hydroxylated bixbyite In<sub>2</sub>O<sub>3</sub>(111) substrate with 3.4 × 10¹⁴ bridging OH groups/cm², surface O atom (bonded to In, and to Sn of the adsorbate; accepting an H bond from O; 0.7 Å above the adsorbate-free surface's top heavy atom) beside the adsorbed product of the step O-H* + Sn(NMe2)4 → O-Sn(NMe2)3* + HNMe2, surface coverage 0.56 nm⁻² by r2SCAN+rVV10 (remark: the product may have lower forms) → bond length O-In 2.11 Å, bond length O-Sn (to the adsorbate) 1.92 Å, hydrogen-bond length from H to its acceptor (accepted from O) 1.95 Å